Computed values

We ran r2SCAN with half a core hole on an O atom (of a hydroxyl; neighbours In at 2.09 Å (which has 5 O), In at 2.28 Å (6 O), In at 2.41 Å (6 O); H at 0.972 Å; 0.97 Å from the defect) at interstitial H (charge +1; as a hydroxyl; nearest metals In at 2.5 Å, In at 2.5 Å, In at 2.8 Å, In at 3.0 Å and In at 3.3 Å) in amorphous mixed oxide of indium, gallium and zinc in the atomic proportions 4:1:1 (remark: such values missed their lab check; a learned potential made the glass) and found that its defect-induced shift of the same atom's O K-edge onset is 2.35 eV and its centre-of-gravity shift of the O K-edge absorption spectrum with respect to the same atom in the defect-free cell is 1.26 eV. We ran r2SCAN with half a core hole on an O atom (neighbours Ga at 1.85 Å (which has 4 O), Zn at 1.97 Å (4 O), Zn at 2.10 Å (4 O), In at 2.24 Å (6 O); 3.59 Å from the defect) at an O vacancy (charge 0; the missing O was bonded to 2 In and 2 Zn; nearest metals In at 1.8 Å, In at 1.9 Å, Zn at 2.0 Å, Zn at 2.6 Å and Ga at 3.7 Å) in amorphous mixed oxide of indium, gallium and zinc in the atomic proportions 5:1:6 (remark: such values missed their lab check; a learned potential made the glass) and found that its defect-induced shift of the same atom's O K-edge onset is 0.32 eV and its centre-of-gravity shift of the O K-edge absorption spectrum with respect to the same atom in the defect-free cell is 0.05 eV. We ran r2SCAN with a full core hole on the O atom (of those within 4 Å) whose 1s level changes most at an O vacancy (charge +2) in amorphous In-Ga oxide (In:Ga = 1:2) (remark: such values missed their lab check; a learned potential made the glass; some sites include a lasting rearrangement of the glass) and found that its defect-induced shift of the O K-edge XAS onset for the same atom (highest of 37 sites) is 0.82 eV, its site-to-site variation in the shift of the oxygen K-edge onset (1σ, 37 sites) is 0.53 eV, its edge-onset shift of the O K-edge X-ray absorption, same atom with versus without the defect, mean over 8 sites bonded to 3 Ga is 0.22 eV, its O K-edge XAS onset shift vs. the same atom without the defect (mean of the 5 sites with 2 In and 1 Ga nearest neighbors) is -0.49 eV, its O K-edge XAS onset shift vs. the same atom without the defect (mean of the 6 sites with 2 In and 2 Ga nearest neighbors) is 0.25 eV and its O K-edge XAS onset shift vs. the same atom without the defect (mean of the 16 sites with 1 In and 2 Ga nearest neighbors) is 0.00 eV. When the O atom (of those within 4 Å) whose 1s level changes most at an O vacancy (charge 0) in a-InGaO (In:Ga = 1:5) is calculated with r2SCAN with a full core hole (remark: such values missed their lab check; a learned potential made the glass; some sites include a lasting rearrangement of the glass), the edge-onset shift of the O K-edge X-ray absorption, same atom with versus without the defect, mean over 4 sites bonded to 2 Ga is -1.07 eV, the edge-onset shift of the O K-edge X-ray absorption, same atom with versus without the defect, mean over 15 sites bonded to 3 Ga is -0.25 eV, the O K-edge XAS onset shift vs. the same atom without the defect (mean of the 11 sites with 1 In and 2 Ga nearest neighbors) is -0.31 eV, the site-averaged oxygen K-edge X-ray absorption centroid shift (32 sites, each referenced to the same atom without the defect) is -0.02 eV, the first-moment (centroid) shift ΔE of the O K-edge absorption versus the same atom in the defect-free host, lowest of 32 sites is -0.65 eV and the defect-induced shift of the O K-edge XAS centroid for the same atom (highest of 32 sites) is 0.44 eV. When an O atom (neighbours Ga at 1.85 Å (which has 4 O), In at 2.14 Å (5 O), In at 2.18 Å (5 O); 2.61 Å from the defect) at an O vacancy (charge 0; the missing O was bonded to 3 In and 1 Ga; nearest metals In at 1.5 Å, In at 2.4 Å, Ga at 2.5 Å, In at 2.6 Å and In at 2.8 Å) in a-InGaO (In:Ga = 3:1) is calculated with LAK with a full core hole on r2SCAN geometries (remark: such values missed their lab check; a learned potential made the glass; it may ionize in a larger cell; includes a lasting rearrangement of the glass), the defect-induced shift of the same atom's O K-edge onset is -0.04 eV and the centre-of-gravity shift of the O K-edge absorption spectrum with respect to the same atom in the defect-free cell is -0.03 eV. When an O atom (of a hydroxyl; neighbours In at 2.32 Å (which has 6 O), In at 2.34 Å (5 O), In at 2.35 Å (6 O); H at 0.989 Å; 0.99 Å from the defect) at interstitial H (charge +1; as a hydroxyl; nearest metals In at 2.7 Å, Zn at 2.9 Å, In at 3.0 Å, Zn at 3.0 Å and In at 3.0 Å) in amorphous mixed oxide of indium, gallium and zinc in the atomic proportions 2:2:1 is calculated with r2SCAN with a full core hole (remark: such values missed their lab check; a learned potential made the glass; includes a lasting rearrangement of the glass), the defect-induced shift of the same atom's O K-edge onset is 1.23 eV and the centre-of-gravity shift of the O K-edge absorption spectrum with respect to the same atom in the defect-free cell is 1.06 eV. When an O atom (of a hydroxyl; neighbours Ga at 1.86 Å (which has 4 O), Zn at 1.97 Å (4 O); H at 0.986 Å; 0.99 Å from the defect) at interstitial H (charge +1; as a hydroxyl; nearest metals Ga at 2.4 Å, Zn at 2.4 Å, Ga at 2.7 Å, Ga at 2.7 Å and Zn at 2.9 Å) in amorphous Ga-Zn oxide (Ga:Zn = 1:1) is calculated with r2SCAN with a full core hole (remark: such values missed their lab check; a learned potential made the glass; includes a lasting rearrangement of the glass), the defect-induced shift of the same atom's O K-edge onset is 1.70 eV and the centre-of-gravity shift of the O K-edge absorption spectrum with respect to the same atom in the defect-free cell is 0.94 eV. We ran LAK with a full core hole on r2SCAN geometries on an O atom (neighbours Ga at 1.89 Å (which has 4 O), Zn at 1.95 Å (4 O), Ga at 1.95 Å (5 O); 2.87 Å from the defect) at an O vacancy (charge +2; the missing O was bonded to 1 In, 1 Ga and 2 Zn; nearest metals Zn at 2.6 Å, Zn at 2.9 Å, Ga at 3.1 Å, In at 3.1 Å and In at 3.4 Å) in amorphous In-Ga-Zn oxide (In:Ga:Zn = 3:1:2) (remark: such values missed their lab check; a learned potential made the glass; includes a lasting rearrangement of the glass) and found that its defect-induced shift of the same atom's O K-edge onset is -0.35 eV and its centre-of-gravity shift of the O K-edge absorption spectrum with respect to the same atom in the defect-free cell is 0.20 eV. We ran LAK with a full core hole on r2SCAN geometries on an O atom (neighbours Zn at 1.90 Å (which has 3 O), Zn at 1.92 Å (4 O), Zn at 2.01 Å (4 O), Zn at 2.04 Å (4 O); 2.4 Å from the defect) at an O vacancy (charge +2; the missing O was bonded to 4 Zn; nearest metals Zn at 1.9 Å, Zn at 2.3 Å, Zn at 2.3 Å, Zn at 2.6 Å and Zn at 3.1 Å) in amorphous In-Zn oxide (In:Zn = 1:5) (remark: such values missed their lab check; a learned potential made the glass) and found that its defect-induced shift of the same atom's O K-edge onset is 0.09 eV and its centre-of-gravity shift of the O K-edge absorption spectrum with respect to the same atom in the defect-free cell is 0.10 eV. We ran LAK with a full core hole on r2SCAN geometries on an O atom (neighbours Zn at 1.95 Å (which has 4 O), In at 2.12 Å (4 O), In at 2.15 Å (4 O), Zn at 2.26 Å (4 O); 2.56 Å from the defect) at an O vacancy (charge 0; the missing O was bonded to 1 In, 1 Ga and 2 Zn; nearest metals Ga at 1.6 Å, Zn at 1.7 Å, In at 2.1 Å, Zn at 2.6 Å and Ga at 3.3 Å) in amorphous mixed oxide of indium, gallium and zinc in the atomic proportions 1:1:4 (remark: such values missed their lab check; a learned potential made the glass) and found that its defect-induced shift of the same atom's O K-edge onset is -0.38 eV and its centre-of-gravity shift of the O K-edge absorption spectrum with respect to the same atom in the defect-free cell is -0.12 eV. We ran LAK with a full core hole on r2SCAN geometries on an O atom (neighbours Ga at 1.85 Å (which has 4 O), Ga at 1.87 Å (4 O), Ga at 2.03 Å (4 O); 2.97 Å from the defect) at an O vacancy (charge +2; the missing O was bonded to 3 Ga and 1 Zn; nearest metals Ga at 1.9 Å, Zn at 2.4 Å, Ga at 2.4 Å, Ga at 2.5 Å and Ga at 3.2 Å) in amorphous Ga-Zn oxide (Ga:Zn = 5:1) (remark: such values missed their lab check; a learned potential made the glass) and found that its defect-induced shift of the same atom's O K-edge onset is 0.35 eV and its centre-of-gravity shift of the O K-edge absorption spectrum with respect to the same atom in the defect-free cell is 0.68 eV. We ran r2SCAN with a full core hole on an O atom (neighbours Ga at 1.85 Å (which has 4 O), Ga at 1.90 Å (3 O), In at 2.16 Å (5 O); 2.93 Å from the defect) at an O vacancy (charge 0; the missing O was bonded to 1 In, 1 Ga and 1 Zn; nearest metals Ga at 1.6 Å, Zn at 1.6 Å, In at 1.9 Å, Ga at 3.5 Å and Ga at 3.6 Å) in a-InGaZnO4 (cooling rate 3 K/ps) (remark: such values missed their lab check; a learned potential made the glass) and found that its defect-induced shift of the same atom's O K-edge onset is -0.47 eV and its centre-of-gravity shift of the O K-edge absorption spectrum with respect to the same atom in the defect-free cell is 0.15 eV. When an O atom (neighbours Ga at 1.84 Å (which has 4 O), Zn at 1.91 Å (3 O), Zn at 1.99 Å (4 O); 3.03 Å from the defect) at an O vacancy (charge +2; the missing O was bonded to 1 Ga and 3 Zn; nearest metals Zn at 2.3 Å, Zn at 2.4 Å, Zn at 2.5 Å, Ga at 3.1 Å and Zn at 3.4 Å) in a-GaZnO (Ga:Zn = 1:5) is calculated with LAK with a full core hole on r2SCAN geometries (remark: such values missed their lab check; a learned potential made the glass; includes a lasting rearrangement of the glass), the defect-induced shift of the same atom's O K-edge onset is 0.03 eV and the centre-of-gravity shift of the O K-edge absorption spectrum with respect to the same atom in the defect-free cell is 0.00 eV. We ran r2SCAN with a full core hole on an O atom (neighbours Ga at 2.01 Å (which has 4 O), In at 2.17 Å (5 O), In at 2.19 Å (6 O), In at 2.22 Å (5 O); 1.63 Å from the defect) at an O vacancy (charge +2; the missing O was bonded to 4 In; nearest metals In at 2.1 Å, In at 2.2 Å, In at 2.2 Å, In at 2.2 Å and Ga at 3.4 Å) in a-InGaO (In:Ga = 1:1) (remark: such values missed their lab check; a learned potential made the glass) and found that its defect-induced shift of the same atom's O K-edge onset is 0.15 eV and its centre-of-gravity shift of the O K-edge absorption spectrum with respect to the same atom in the defect-free cell is -0.24 eV. When an O atom (neighbours Zn at 1.99 Å (which has 4 O), Zn at 2.01 Å (4 O), Zn at 2.01 Å (4 O), In at 2.08 Å (4 O); 2.63 Å from the defect) at an O vacancy (charge 0; the missing O was bonded to 2 In and 1 Zn; nearest metals In at 1.6 Å, Zn at 1.6 Å, In at 2.1 Å, Zn at 2.9 Å and Zn at 3.2 Å) in a-InZnO (In:Zn = 1:2) is calculated with LAK with a full core hole on r2SCAN geometries (remark: such values missed their lab check; a learned potential made the glass), the defect-induced shift of the same atom's O K-edge onset is -0.75 eV and the centre-of-gravity shift of the O K-edge absorption spectrum with respect to the same atom in the defect-free cell is -0.18 eV. We ran r2SCAN with half a core hole on an O atom (of a hydroxyl; neighbours Ga at 1.93 Å (which has 4 O), Ga at 2.17 Å (5 O); H at 0.971 Å; 0.97 Å from the defect) at interstitial H (charge +1; as a hydroxyl; nearest metals Ga at 2.4 Å, Ga at 2.7 Å, Ga at 2.7 Å, Ga at 3.4 Å and In at 3.5 Å) in amorphous mixed oxide of indium, gallium and zinc in the atomic proportions 2:3:1 (remark: such values missed their lab check; a learned potential made the glass) and found that its defect-induced shift of the same atom's O K-edge onset is 1.78 eV and its centre-of-gravity shift of the O K-edge absorption spectrum with respect to the same atom in the defect-free cell is 0.93 eV. When an O atom (neighbours Ga at 1.93 Å (which has 5 O), In at 2.11 Å (6 O), In at 2.18 Å (5 O); 1.87 Å from the defect) at an O vacancy (charge +2; the missing O was bonded to 3 In and 1 Ga; nearest metals Ga at 2.1 Å, In at 2.2 Å, In at 2.6 Å, In at 2.6 Å and Ga at 3.3 Å) in a-InGaO (In:Ga = 2:1) is calculated with r2SCAN with half a core hole (remark: such values missed their lab check; a learned potential made the glass), the defect-induced shift of the same atom's O K-edge onset is -0.11 eV and the centre-of-gravity shift of the O K-edge absorption spectrum with respect to the same atom in the defect-free cell is -0.15 eV. When an O atom (neighbours Ga at 1.89 Å (which has 4 O), Zn at 1.97 Å (4 O), In at 2.13 Å (5 O), In at 2.21 Å (5 O); 2.91 Å from the defect) at an O vacancy (charge +2; the missing O was bonded to 1 In, 1 Ga and 2 Zn; nearest metals Zn at 2.1 Å, In at 2.5 Å, Ga at 2.6 Å, Zn at 2.7 Å and Zn at 3.5 Å) in amorphous mixed oxide of indium, gallium and zinc in the atomic proportions 4:2:3 is calculated with r2SCAN with half a core hole (remark: such values missed their lab check; a learned potential made the glass; includes a lasting rearrangement of the glass), the defect-induced shift of the same atom's O K-edge onset is 0.90 eV and the centre-of-gravity shift of the O K-edge absorption spectrum with respect to the same atom in the defect-free cell is 0.21 eV. When an O atom (of a hydroxyl; neighbours Ga at 1.88 Å (which has 4 O), Ga at 1.94 Å (5 O); H at 0.976 Å; 0.98 Å from the defect) at interstitial H (charge +1; as a hydroxyl; nearest metals Ga at 2.4 Å, Ga at 2.5 Å, Ga at 3.0 Å, Ga at 3.1 Å and Ga at 3.2 Å) in amorphous-phase Ga2O3 is calculated with r2SCAN with a full core hole (remark: such values missed their lab check; a learned potential made the glass), the defect-induced shift of the same atom's O K-edge onset is 2.71 eV and the centre-of-gravity shift of the O K-edge absorption spectrum with respect to the same atom in the defect-free cell is 1.01 eV. We ran r2SCAN with a full core hole on an O atom (of a hydroxyl; neighbours In at 2.12 Å (which has 4 O), In at 2.32 Å (5 O), In at 2.60 Å (6 O); H at 0.973 Å; 0.97 Å from the defect) at interstitial H (charge +1; as a hydroxyl; nearest metals In at 2.5 Å, In at 2.7 Å, In at 2.8 Å, Zn at 2.9 Å and Zn at 3.1 Å) in amorphous In-Ga-Zn oxide (In:Ga:Zn = 2:1:3) (remark: such values missed their lab check; a learned potential made the glass) and found that its defect-induced shift of the same atom's O K-edge onset is 2.16 eV and its centre-of-gravity shift of the O K-edge absorption spectrum with respect to the same atom in the defect-free cell is 0.88 eV. When an O atom (of a hydroxyl; neighbours Zn at 2.07 Å (which has 4 O), In at 2.27 Å (6 O), In at 2.37 Å (6 O); H at 0.970 Å; 0.97 Å from the defect) at interstitial H (charge +1; as a hydroxyl; nearest metals Zn at 2.4 Å, In at 2.7 Å, In at 2.7 Å, In at 2.8 Å and Zn at 2.9 Å) in amorphous In-Ga-Zn oxide (In:Ga:Zn = 2:1:2) is calculated with r2SCAN with half a core hole (remark: such values missed their lab check; a learned potential made the glass), the defect-induced shift of the same atom's O K-edge onset is 2.09 eV and the centre-of-gravity shift of the O K-edge absorption spectrum with respect to the same atom in the defect-free cell is 1.35 eV. When an O atom (neighbours Zn at 1.86 Å (which has 4 O), In at 2.07 Å (5 O), In at 2.09 Å (5 O); 1.98 Å from the defect) at an O vacancy (charge +2; the missing O was bonded to 2 In, 1 Ga and 1 Zn; nearest metals In at 2.5 Å, Zn at 2.5 Å, In at 2.6 Å, Ga at 3.1 Å and Ga at 3.1 Å) in amorphous mixed oxide of indium, gallium and zinc in the atomic proportions 3:2:1 is calculated with r2SCAN with half a core hole (remark: such values missed their lab check; a learned potential made the glass), the defect-induced shift of the same atom's O K-edge onset is -0.21 eV and the centre-of-gravity shift of the O K-edge absorption spectrum with respect to the same atom in the defect-free cell is -0.01 eV. We ran r2SCAN with half a core hole on an O atom (neighbours In at 2.14 Å (which has 5 O), In at 2.18 Å (6 O), In at 2.18 Å (6 O), In at 2.37 Å (6 O); 3.35 Å from the defect) at an O vacancy (charge +2; the missing O was bonded to 2 In and 1 Zn; nearest metals Zn at 2.1 Å, In at 2.5 Å, In at 2.5 Å, Zn at 2.6 Å and In at 3.4 Å) in a-InZnO (In:Zn = 5:1) (remark: such values missed their lab check; a learned potential made the glass) and found that its defect-induced shift of the same atom's O K-edge onset is -0.10 eV and its centre-of-gravity shift of the O K-edge absorption spectrum with respect to the same atom in the defect-free cell is -0.21 eV.